DFT results

tetragonal CH4N2Se [P4/nmm, No. 129], under 2 GPa; GW (G0W0@r2SCAN); theoretical smallest direct gap 6.361 eV
triclinic C3H5NO2 [P-1, No. 2]; HSE06+D3(BJ); theoretical smallest direct gap 7.271 eV
orthorhombic Zn4HgS3Se2 [Imm2, No. 44], under biaxial strain of +1.2% in the (100) plane; GGA-PBEsol; theoretical smallest direct gap 0.799 eV
K2CdGe [Cmcm], at 3 GPa; HSE; theoretical smallest direct gap 0.623 eV
AgAuAl2O4 [P-6m2]; HSE; theoretical smallest direct gap 2.779 eV
tetragonal BiYO4 [I41/amd, No. 141], lattice parameters set to YVO4 values; GGA-PBEsol; theoretical smallest direct gap 1.097 eV
orthorhombic Pd2KCs3H4 [Amm2, No. 38]; r²SCAN; theoretical smallest direct gap 1.304 eV
Li6UO6 [R-3m], +3% biaxial strain in the (0001) plane; HSE; theoretical smallest direct gap 4.034 eV
LaLuGeN2O2 [P3m1]; HSE; theoretical smallest direct gap 2.674 eV; hole effective mass m_h* harmonically averaged over directions 1.783 m₀
Ta3NbO10 [Cm]; GW (G0W0@PBEsol); theoretical smallest direct gap 3.221 eV
Ca3In3Sn2VO14 [P321]; rSCAN; theoretical smallest direct gap 1.854 eV
CdSnO2 [Pmm2], at 8 GPa; HISS; theoretical smallest direct gap 1.684 eV
monoclinic C6F4I2 [P21/c, No. 14], under 1.5 GPa; HSE12; theoretical smallest direct gap 4.415 eV
monoclinic C7H5P [Pc, No. 7], [010] axis strained by +1%, remaining dimensions unchanged; r2SCAN0 (remark: doubtful: the cell may not be fully relaxed); theoretical smallest direct gap 5.061 eV
monoclinic gold(III) chloride [P21/c, No. 14]; GW (G0W0@r2SCAN); theoretical smallest direct gap 3.019 eV
monoclinic C4Se6 [P21/c, No. 14]; HSE06+D3(BJ); theoretical smallest direct gap 1.797 eV; median optical transition energy E_med 4.744 eV
tetragonal SnZrSi2O8 [I-4, No. 82], under biaxial strain of -3% in the (001) plane; HSE; theoretical smallest direct gap 5.133 eV; median optical transition energy E_med 12.12 eV
hexagonal CuCNSe [P63mc, No. 186]; r²SCAN; theoretical smallest direct gap 2.174 eV
orthorhombic SiCl2F3I [Cmce, No. 64], under 2 GPa; DSH; theoretical smallest direct gap 5.320 eV
monoclinic PdLa4O7 [C2/m, No. 12], [001] axis strained uniaxially by -0.5%; WC; theoretical smallest direct gap 0.746 eV
rhombohedral W2ZnLa2Sr2O12 [R-3, No. 148], lattice parameters set to Ba2La2ZnW2O12 values; r²SCAN; theoretical smallest direct gap 3.577 eV
rhombohedral ZrPbAl2O6 [R3, No. 146]; QSGW; theoretical smallest direct gap 5.896 eV; median optical transition energy E_med 10.51 eV
monoclinic tin niobate [C2/c, No. 15]; GGA-PBEsol; theoretical smallest direct gap 1.795 eV
Te2SeSO8 [Cm], +1% uniaxial strain along [010], other dimensions held; HSE; theoretical smallest direct gap 4.218 eV